DFT results

Sc6Ru5Fe (space group Immm) / PBEsol+DMFT / largest lasting moment of a d shell in the paramagnet: 1.850 μB / largest instantaneous moment of a d shell: 2.269 μB
Fe<sub>5</sub>Pt<sub>2</sub>Ni (space group Pbam), neutral V<sub>Fe</sub> center (site 3 of 3), 32-atom cell / r²SCAN / mean outward shift of the defect site's first shell of neighbours: -0.043 Å / largest shift of a host atom: 0.248 Å